Simulation summary

Within derived from the Bethe-Salpeter equation (on r²SCAN's bands, from G0W0's gap), with any spin-orbit correction, Ca2N8Si5 (Cc) is found to have a lowest bright exciton energy (incl. any SOC shift) of 5.55 eV. Within derived from HSE06, and from the Bethe-Salpeter equation (on r²SCAN's bands, from G0W0's gap), with any spin-orbit correction, scandium indium oxide (Sc4In2O9) (P-1) (gap: G0W0) is found to have a lowest bright exciton energy (incl. any SOC shift) of 5.21 eV.